Calculated properties

According to PBEsol, Cr4CN3 (Cmmm) has a net magnetization of 0.78 Bohr magnetons per atom.
According to PBEsol, LiInPI (R3m) (at 2 GPa) has a mean atomic volume of 22.9 Å³/atom.
According to LDA, TaNb2CN2 (C2) (+3.6% biaxial strain in the (100) plane) (remark: doubtful: the k-mesh, or the interpolation on it, may be too coarse) has a density of states within about 0.2 eV of the Fermi energy of 0.440 states/eV per atom.
At the PBE level, HfZr3O8 (Pmm2) (+4.5% shear strain between [100] and [010]) shows a computed Eg of 3.99 eV.
According to r2SCAN+rVV10, In8WSSe6 (P3m1) has a formation enthalpy of -0.33 eV per atom.
At the LDA level, VNiCu (Imm2) (+3% uniaxial strain along [001]) shows a Fermi-level density of states of 0.677 states/eV per atom, an average Fermi velocity of 3.445 10⁵ m/s, an E_strained − E_unstrained of 8.000 meV atom⁻¹ and a uniaxial normal stress (compression negative) of 7.325 GPa.
At the PBE+D3(BJ) level, VHfSSe3 (P3m1) (no spin) shows a mean atomic volume of 20.7 Å³/atom.
According to revTPSS, Y3TaO7 (C2221) (+3% biaxial strain in the (001) plane) has an average electron effective mass of 1.18 m_0.
At the PET-OMat-S (machine-learned potential) level, Hg3SSeTe (P3m1) (remark: without LO-TO splitting) shows a top zone-centre optical mode of 244 cm⁻¹.
According to PBE+U, Sr3FeVO7 (I4mm) has an a-axis length of 3.892 Å and a cell parameter along the c axis of 20.94 Å.
According to LDA, TaMoS4 (P-6m2) (remark: doubtful: it includes the strain energy of another functional's geometry) has a formation enthalpy of -1.14 eV per atom.
At the PBEsol level, Cu2InGaS4 (I-4) (on the lattice of Cu2InGaSe4) shows a mean nearest-neighbour (NN) spacing of 2.434 Å and an average distance from the S site to its 4 nearest neighbors of 2.459 Å.
According to r2SCAN, Pb2TiBiO6 (Fm-3m) (at 4 GPa) has a mean atomic volume of 13.8 Å³/atom.
At the PBE level, Sc3InN4 (C2/m) shows a low-frequency dielectric constant of 50.0.
According to r2SCAN, LaTe (Pm-3m) has a computed Eg of 0.00 eV. In experiments on LaTe (NaCl type, Fm-3m), the band gap is 0 eV (a metal, no gap).
At the r2SCAN level, MoW6Co (P-6m2) shows a computed Eg of 0.00 eV.